DFT results

crystal, space group, system, theory, remark, result
aqueous equilibrium [Fe(C2H9N2)(OH)(H2O)4]³⁺ ⇌ [Fe(C2H8N2)(OH)(H2O)3]²⁺ + H2O + H⁺, -, "ligand, in any protonation state: ethylenediamine", ωB97M-V/SMD//B3LYP-D4 with no outer waters and a literature proton hydration energy, this method missed its lab check; the method's mean absolute error on like measurements is 4.1 log units, acid ionization constant (pK_a) at 25 °C -3.5; standard Gibbs energy of reaction (ΔrG°) at 25 °C -20.1 kJ/mol
breakdown of Al(CH3)2Cl already adsorbed on nickel (111) into Al(CH3)Cl* and CH3*, -, -, r2SCAN+rVV10//rev-vdW-DF2, the same calculation in rev-vdW-DF2 missed its lab check; it probably has a faster way to split; the top lies below the separated reactants or products, apparent activation energy relative to the gas-phase reactant -1.88 eV
gas-phase dissociation CoCp(CO)(N2)⁻ → Co(CO)(N2) + Cp⁻, -, -, ωB97M-V//ωB97X-D3(BJ), not checked against measurements; the double hybrid and the other functionals disagree; spin-contaminated; the ion is at best metastable, energy of dissociation at 0 K 1.80 eV
Ga2O3 (amorphous), -, "O atom (bonded to 3 Ga; 3.67 Å from the defect) at interstitial H (charge -1; as a hydroxyl; nearest metals Ga at 2.4 Å, Ga at 2.6 Å, Ga at 2.7 Å, Ga at 2.8 Å and Ga at 2.9 Å)", DFT-r2SCAN, "such values missed their lab check; a learned potential made the glass; metals trap two of the electrons, and in HSE06 such forms are almost never as stable as charge +1; includes a lasting rearrangement of the glass", C_Q(¹⁷O) 5.05 MHz; electric-field-gradient (EFG) asymmetry η 0.70
"thermal ALD of NbSi2 on Si-terminated NbSi2(10-12) from NbCl5, then SiHCl3, then H2", -, "doses: 10 Pa for 2 s then 100 Pa for 10 s then 100 Pa for 10 s, with 5 s purges", a mean-field microkinetic model on r2SCAN+rVV10//rev-vdW-DF2 (worse than guessing on published processes), "this model missed its lab check; some by-products' volatility is assumed; saturation is unsure, as dense layers rebuild the surface; etching; that may be false, as this functional puts deposition too far uphill", net areal density of Nb atoms added per cycle at 200 °C -0.55 atoms/nm²; net areal density of Si atoms added per cycle at 200 °C -1.1 atoms/nm²
monoclinic HfO2, P21/c, "interstitial Fe, charge 0, spin 1, about C1 symmetry, nucleus: Hf with 7 O at 2.09 to 2.25 Å and 1 Fe at 2.62 Å, 2.62 Å from the atom with the most spin", DFT-HSE06, "hardly checked against measurements for such a metal; the orbital term is left out, and may be large; the isotropic part lacks core polarization", smallest-magnitude principal value of the ¹⁷⁷Hf hyperfine tensor -8.49 MHz; ¹⁷⁷Hf principal hyperfine coupling constant (middle by magnitude) -10.9 MHz; largest-magnitude principal value of the ¹⁷⁷Hf hyperfine tensor -13.3 MHz
amorphous HfO2/amorphous SiO2 heterostructure, -, O atom (bonded to 3 Hf at 1.99 to 2.07 Å; 3.7 Å from the defect's centre; 3.3 Å into the amorphous HfO2 from the interface) at an O vacancy (charge 0; 5.5 Å into the amorphous HfO2 from the interface) in a stack, r2SCAN ΔSCF on HSE06 geometries, atoms' shifts narrowly missed their lab check; one small model of the interface, "EB(O 1s, with defect) − EB(O 1s, same atom without defect) -0.04 eV"
unsupported (011) nanosheet comprising 8 cationic layers of orthorhombic Pca21-ZrO2, -, "c as the polar axis, uptake of 3 HCl per surface in a 38 Å² cell", one-shot HSE06 on r2SCAN+rVV10 orbitals and geometries, not checked against measurements; it may have no barrier to the lower form; some molecules are loosely bound and turn easily; sensitive to the arrangement of H; only metastable; the k-mesh can miss a band edge, "bulk-referenced electron affinity (positive polarization face) 3.12 eV; electron affinity E_vac − EC (bulk EC, surface with negative bound polarization charge) 4.28 eV"
"SiClF3 on the silicon-terminated IrSi(011) surface, Miller index referred to axes b < a < c", -, -, optB88-vdW//rev-vdW-DF2, the same calculation in rev-vdW-DF2 missed its lab check on binding energies, Gibbs adsorption energy within the harmonic approximation at 200 °C and 10 Pa 0.76 eV; Gibbs adsorption energy within the harmonic approximation at 300 °C and 10 Pa 0.99 eV; Gibbs adsorption energy within the harmonic approximation at 400 °C and 10 Pa 1.21 eV
interstitial H2 molecule in a-InGaZnO of composition In:Ga:Zn = 1:3:6, -, averaged over void-adjacent sites, HISS + transition-state theory with r2SCAN prefactors, a learned potential made the glass; not checked against measurements, "log10 of the lowest-barrier hop rate per second for H2 migration, charge 0, at 100 °C -1.7; log10 of the lowest-barrier hop rate per second for H2 migration, charge 0, at 250 °C 2.3; log10 of the lowest-barrier hop rate per second for H2 migration, charge 0, at 400 °C 4.4"
single O vacancy near where Al2O3 meets the As-terminated (001) face of In0.5Ga0.5As, -, "1.8 Å into the amorphous Al2O3 from interface 1, the upper As-terminated (001) face of In0.5Ga0.5As against Al2O3, total charge +1, reaction: H in the O vacancy → the vacancy + H on a nearby anion", r2SCAN + harmonic transition-state theory, "one path at one site in one model; an end point may not be fully relaxed; more than one step, with one saddle converged; only H's modes are counted; no tunnelling; not checked against measurements", H/D KIE for the forward step at 125 °C 2.7; H/D KIE for the forward step at 400 °C 1.9
CoCp adsorbed on Si-terminated CoSi2(111) precovered with 16.1 Si per nm², -, 1.12 nm² cell, rev-vdW-DF2, -, "shortest interfacial Co–Si bond, adsorbate Co to surface Si 2.29 Å; Co–C bond length in the adsorbate 2.10 Å; maximum C-C bond length within the adsorbate 1.44 Å"
the aqueous cleavage of the Si-O bond of Si(OH)2F-OSi(OH)3 (a cluster model of SiO2) by NH3, -, "3 further explicit waters, etchant at 1 mol/L, associative path", ωB97M-V/SMD//B3LYP-D4, this method missed its lab check, gas-phase electronic contribution to ΔG‡ at 25 °C -6.5 kJ/mol; continuum solvation contribution to the Gibbs energy of activation at 25 °C 4.0 kJ/mol; zero-point component ΔE_ZPE of the Gibbs activation energy at 25 °C 15.6 kJ/mol; thermal enthalpy correction to ΔG‡ (excluding ZPE) at 25 °C -13.1 kJ/mol; entropic contribution (−TΔS‡) to the Gibbs free energy of activation at 25 °C 84.5 kJ/mol
amorphous oxide with a metal composition of In:Ga:Zn = 4:2:3, -, "O atom (bonded to 1 In, 2 Ga and 1 Zn; 2.37 Å from the defect) at interstitial H (charge -1; as a hydroxyl; nearest metals Ga at 2.4 Å, Zn at 2.5 Å, Ga at 2.8 Å, Ga at 2.9 Å and In at 3.0 Å)", DFT-r2SCAN, "such values missed their lab check; a learned potential made the glass; it may ionize in a larger cell; metals trap two of the electrons, and in HSE06 such forms are almost never as stable as charge +1; includes a lasting rearrangement of the glass", C_Q(¹⁷O) -3.46 MHz; electric-field-gradient (EFG) asymmetry η 0.81
B-Y co-doped wurtzite AlN with 8.33% B and 8.33% Y on the cation sites, -, "zero stress, one Al40B4Y4N48 special quasirandom structure (SQS)", DFT-PBEsol, not checked against measurements, a-axis lattice constant 3.143 Å; c-axis lattice parameter 4.953 Å
"SiH(NMe2)3 adsorbed on θ-TaN(0001), with a full layer of NH in the places of the next N", -, "adsorbed as the whole molecule, 1.12 per square nanometre", rev-vdW-DF2, not checked against measurements; an idealized termination, "adsorption energy, negative when adsorption is favourable -0.60 eV"
InGaZnO4 (amorphous), -, "O atom (bonded to 2 In and 1 Ga; 2.74 Å from the defect) at an O vacancy (charge +2; the missing O was bonded to 2 Ga and 1 Zn; nearest metals Zn at 1.6 Å, Ga at 2.3 Å, Ga at 2.3 Å, Ga at 2.6 Å and Ga at 3.2 Å)", DFT-r2SCAN, such values missed their lab check; a learned potential made the glass, C_Q(¹⁷O) 3.95 MHz; electric-field-gradient (EFG) asymmetry η 0.63
"gaseous tricarbonyl(2,3-dimethylbutadiene)ruthenium (Ru(dmbd)(CO)3)", -, "Ru atom (bonded to 7 C), isolated-molecule calculation", RPBE ΔSCF on r2SCAN+rVV10 geometries, "its lab check passed, but lacked some of these elements; less sure for a transition metal in a compound", core-level Ru 3d5/2 binding-energy shift (relative to Ru bonded to 10 C in gaseous RuCp2) 1.55 eV
ordered Hf0.5Zr0.5O2, Pc, "point defect Ge_{Hf}, polar orthorhombic phase, Hf and Zr in alternate (001) planes, charge -2, atom: Ge with 5 O at 1.96 to 2.54 Å, part of the defect", r2SCAN ΔSCF, such values missed their lab check, "Ge 2p core-level binding energy shift relative to substitutional Ge on the Hf site in charge state 0 -2.03 eV; Ge 2p BE shift due to initial-state effects, relative to the Ge-on-Hf defect at q = 0 -2.05 eV; final-state contribution to the Ge 2p core-level shift relative to Ge on the Hf site in charge state 0 0.02 eV"
bare TiN(100) slab, -, "full inhibitor layer of pyridine (bound by pyridine → C5H4N* + ½ H2), 1.78 nm² periodic slab, molecular surface concentration 4.5 nm⁻²", r2SCAN+rVV10, its electronic state is in doubt, Φ 2.48 eV
elementary step *Zn(C2H5)2 + *MoF5 → *Zn(C2H5)2F + *MoF4 on the Mo(110) surface, -, -, harmonic transition-state theory on r2SCAN+rVV10//rev-vdW-DF2, "the same calculation in rev-vdW-DF2 missed its lab check on barriers; a bond is so stretched that an adsorbate may be little more than its pieces; no saddle, as the path falls straight to the products", "log10 of the reverse rate constant in s⁻¹ at 300 °C, per site at unit coverages 8.3"
gaseous PdMe2, -, name: dimethylpalladium, binary-encounter-Bethe (BEB) theory on Hartree-Fock orbitals with an ωB97M-V threshold, not checked against measurements; Hartree-Fock's electronic state may differ from DFT's, peak electron-impact total ionization cross section (TICS) 12.1 Å²; peak position of the electron-impact ionization cross section 76 eV
gas-phase dissociative ionization e⁻ + AlCl(OtBu) → AlCl + OtBu⁺ (rearranged) + 2 e⁻, -, -, CCSD(T)//ωB97X-D3(BJ), not checked against measurements, 0 K thermochemical limit for the reaction 8.89 eV
"native tungsten oxide, modeled as amorphous WO3 with 4.1 OH groups per nm², relative to amorphous HfO2 with 6.7 OH groups per nm²", -, "initial uptake of MoO2Cl2 after the inhibitor butanethiol (100 Pa; a full layer wherever it stays), p_precursor = 10 Pa", transition-state theory on rev-vdW-DF2//r2SCAN+rVV10 (no better than guessing on published processes), "this method missed its lab check on sticking probabilities; first steps on ideal surfaces, not a film's selectivity; one patch of a glass that a learned potential made; the limits are for a further step that takes 1 s or no time; this approach missed its lab check on selectivity; uptake on oxidised W is rough", lower limit of log10 of the uptake rate on oxidised W over that on HfO2 at 250 °C -2.9; upper limit of the base-10 logarithm of the uptake rate on oxidised tungsten relative to HfO2 at 250 °C 3.2